[r²SCAN] Ba2Zn3InGa4 (P-4m2): shortest Zn–Ga distance = 2.63 Å, shortest In–Ga distance = 2.76 Å, shortest Ba–Ga distance = 3.45 Å
[r²SCAN] Ba3Mg2Au4Ga2 (P-3m1): imaginary dielectric function ε2 (interband only) at 3 eV = 3.1, imaginary dielectric function ε2 (interband only) at 5 eV = 5.8
[r²SCAN] Ra4PbF10 (R-3m): electron effective mass m* = 0.55 m_e
[r2SCAN+rVV10] IrAt3 (C2/m): Bader volume averaged over Ir sites = 20.0 Å³, Bader volume averaged over At sites = 40.6 Å³
[r²SCAN] Zr2NbGe2 (P4/mbm): R at λ = 450 nm = 45 %, R at λ = 550 nm = 45 %, R at λ = 633 nm = 48 %, R at λ = 650 nm = 49 %
[r²SCAN] Fe5Ni7 (C2/m): electronic DOS at the Fermi energy = 0.65 per eV per atom
[r²SCAN] Sc4AuZn3 (P4/mmm): second-order elastic constant C11 = 126 GPa, second-order elastic constant C12 = 74.7 GPa, second-order elastic constant C13 = 68.7 GPa, second-order elastic constant C33 = 127 GPa, second-order elastic constant C44 = 70.3 GPa, second-order elastic constant C66 = 71.9 GPa
[r²SCAN] BaPt2GaGe (I4mm): width of the energy range where the principal components of Re ε differ in sign = 0.00 eV, average interband ε₂ between 800 and 2500 nm = 23
[r2SCAN+U] Ce3CmV4O16 (C222): number of electrons in occupied 5f states per curium atom = 7.1, centre of the filled Cm 5f band with respect to the valence band maximum = -2.81 eV, number of 3d electrons per vanadium atom in filled states = 2.9, occupied V 3d band centre relative to the VBM = -5.82 eV, number of 2p electrons per oxygen atom in filled states = 4.7, occupied O 2p band centre relative to the VBM = -4.81 eV
[r2SCAN+rVV10 shifted to the HSE06 gap] C9H8Cl3NO2 (P-1): n(589 nm) at 12° from the b axis = 1.58, RI at 589 nm (vibration direction 45° from a) = 1.87, refractive index at 589 nm at 23° to the c axis = 1.98
[r²SCAN] Ba3Zn2 (P4/mbm): number of 5p electrons per barium atom in filled states = 6.0, normalized first moment of the occupied Ba 5p projected density of states about EF = -14.39 eV, number of 3d electrons per zinc atom in filled states = 10, normalized first moment of the occupied Zn 3d projected density of states about EF = -7.17 eV
[r²SCAN] FeNi2Au (I4/mmm): product of resistivity and electron mean free path along the least favourable axis = 10.9 ×10⁻¹⁶ Ω m², charge-current spin polarization Pj = 53 %
[r2SCAN+rVV10] In7AlSb8 (F-43m): ΔEf = -0.20 eV per atom
[r2SCAN+rVV10] Ba3PS (P21/m): average Ba Bader charge = 1.24 e, average P Bader charge = -1.90 e, average S Bader charge = -1.49 e
[r2SCAN + spin-orbit coupling] Na2SrAg2Sb2 (R-3m): r2SCAN gap with SOC = 0.05 eV
[r²SCAN] TaRhB (Cmcm): V/N = 12.2 A^3/atom